Simulation summary

Calculations on orthorhombic CaLaGa4 [Imm2] with WC yield a density of states N(E) averaged over approximately EF ± 0.2 eV of 0.503 states/eV per atom.